Simulation summary

formula & space group & system & theory & result \\
\hline
Ni2AgCu2In & P-6m2 & - & optB88-vdW & near-Fermi-level density of states (DOS, window half-width ≈ 0.2 eV) 0.506 states/eV per atom \\
CeRbS$_2$ & R-3m & +6.75% shear strain between [11-20] and [0001] & PET-OMat-S (machine-learned potential) & E(ε) − E(0) 8.360 meV atom⁻¹; τ 1.354 GPa \\